DFT results

We ran HSE06 on r2SCAN geometries on a Ga atom (neighbours O at 1.82, 1.85, 1.94 and 1.94 Å; nearest metal Zn at 2.94 Å; 7.2 Å from the defect) at an O vacancy (charge +1; the missing O was bonded to 2 Ga and 1 Zn; nearest metals Zn at 2.0 Å, Ga at 2.3 Å, Ga at 2.4 Å, Ga at 3.0 Å and In at 3.4 Å) in amorphous mixed oxide of indium, gallium and zinc in the atomic proportions 1:3:2 (remark: a learned potential made the glass; this form is never the stable one in HSE06) and found that its net s spin on the atom (in its PAW sphere) is 0.002 electrons, its net p spin on the atom (in its PAW sphere) is 0.002 electrons and its net d spin on the atom (in its PAW sphere) is 0.000 electrons. We ran HSE on Mg on Si's site in β-Si3N4 (space group P63/m) (in its lowest form at each charge) (remark: the supercell may bias an open shell's anisotropy; not checked against measurements) and found that its transition level above the valence band top at a hydrostatic volume change of -1.5% (0/-1) is 0.532 eV, its transition level above the valence band top at a hydrostatic volume change of +1.5% (0/-1) is 0.550 eV, its transition level above the valence band top at -2% biaxial strain in the (001) plane (0/-1) is 0.516 eV, its transition level above the valence band top at +2% biaxial strain in the (001) plane (0/-1) is 0.558 eV, its transition level above the valence band top at -1% strain under uniaxial stress along [100] in the most favourable orientation (0/-1) is 0.554 eV and its transition level above the valence band top at +1% strain under uniaxial stress along [100] in the most favourable orientation (0/-1) is 0.584 eV. We ran r2SCAN-D4//ωB97X-D3(BJ) on the gas-phase dissociative electron attachment e⁻ + Sn(nBu)Cl2 → SnCl2⁻ + nBu (remark: not checked against measurements) and found that its thermochemical threshold energy at 0 K is -0.82 eV. We ran ωB97M-V//PBE0-D3(BJ) on the gas-phase reaction SnCl3(NiPr2) → SnCl3(NHiPr) + propene (remark: not checked against measurements) and found that its activation enthalpy at 298 K (one step) is 288.9 kJ/mol, its Gibbs energy of activation at 298 K and 1 bar (one step) is 290 kJ/mol, its Gibbs energy of activation at 500 K and 1 bar (one step) is 290 kJ/mol and its Gibbs energy of activation at 700 K and 1 bar (one step) is 291 kJ/mol.